DFT (r2SCAN) run on cubic Ca4IrGa12 [Im-3m] finished: volume-normalized absorption cross section of a small nanosphere in water (400–700 nm) = 15 μm²/μm³, volume-normalized absorption cross section of a small nanosphere in water (700–1350 nm) = 3.1 μm²/μm³
DFT (r2SCAN) run on tetragonal YPd4In6 [I-42m] finished: volume-normalized absorption cross section of a small nanosphere in water (400–700 nm) = 14 μm²/μm³, volume-normalized absorption cross section of a small nanosphere in water (700–1350 nm) = 5.0 μm²/μm³